Computed values

GGA-PBEsol gives the (111) face of L12 PtNi₃ (8.3 Å film) a surface energy of 2.1 J/m2.